Calculated properties

trigonal NiCu₅ (P3̄m1, #164), (101̄0) facet, 6.5 Å film; r2SCAN+rVV10; work function 4.6 eV
trigonal YCo₂P₂ (P3̄m1, #164), C_P defect, 1 in 12; PET-OMat-S (machine-learned potential); substitution energy 2.4 eV
K2CrOF5 (Cmcm); DD-r2SCANH; calculated widest gap near the Fermi level 7.053 eV; calculated gap between filled and empty levels 7.053 eV; largest spin moment on one atom 1.456 μB
rhombohedral Ge₂ZrTiO₆ (R3m, #160), Li_Ge defect (site 2 of 2), 1 in 6; MACE-MPA-0 (machine-learned potential); substitution energy -1.2 eV
monoclinic diarsenic tritelluride, W_As defect (6-fold site), 1 in 12; HSE06 hybrid DFT; calculated widest gap near the Fermi level 0.375 eV; calculated gap between filled and empty levels 0.375 eV; net spin moment of the cell 3 μB; largest spin moment on one atom 2.029 μB [experimental value: undoped As2Te3 (monoclinic, C2/m): band gap 1.0 eV (0 K)]
tetragonal CuInCl₄ (I4̄, #82), V_Cu⁰ defect, 30-atom cell; DFT (PBEsol); calculated widest gap near the Fermi level 1.864 eV; calculated gap between filled and empty levels 0.000 eV
RhCo3Ni2Al6 (C2/m); DFT (PBEsol); volume 12 Å³ per atom
monoclinic Sn₃Ge₃Se₄Te₂ (Cm, #8); PET-OMat-S (machine-learned potential); bulk modulus 30 GPa
ReTe2, (001) film, about 13 Å thick, with S for the outermost Te; r2SCAN+rVV10; calculated band gap 0.0 eV
monoclinic AgGa₄Al₃ (C2/m, #12); SevenNet-0 (machine-learned potential) (remark: doubtful: it relaxed to a cell whose proportions differ from the given one's by over 8%); volume 18 Å³ per atom
triclinic SnGe₇SeTe₇ (P1, #1), Sb_Ge defect (site 4 of 7), 1 in 14; vdW-DF-cx; calculated gap between filled and empty levels 0.000 eV
monoclinic La₆GeTe₅ (C2/m, #12), (0 1 0) facet, 6.7 Å film; HSE06 hybrid DFT; calculated band gap 0.0 eV
Cr2C (R-3m), (11-20) surface, 4.1 Å film; r2SCAN meta-GGA (remark: doubtful: it includes the strain energy of another functional's geometry); surface energy 3.3 J/m²
GaBP2 (P3m1), (11-20) surface, 8.7 Å film; HSE06 hybrid DFT; calculated smallest direct gap 1.803 eV
monoclinic zirconium trisulphide (P2₁/m, #11), isolated sheet, 1 layer; HSE06+D3; electron affinity 4.6 eV
monoclinic In₂Al₂PSb₃ (Cm, #8), (0 1 0) facet, 10.9 Å film; BEEF-vdW (remark: doubtful: it includes the strain energy of another functional's geometry); surface energy 0.5 J/m²